First-principles data

zinc sulfide (F-43m, #216), in tension along [111], other stresses relaxed by r2SCAN → E (small strain) 126 GPa
strontium fluoride (Fm-3m, #225), fluorite-type structure, in tension along [110], other stresses relaxed by r2SCAN → E (small strain) 89 GPa
ruthenium dioxide (P42/mnm, #136), rutile-type structure, in tension along [001], other stresses relaxed by r2SCAN → E (small strain) 438 GPa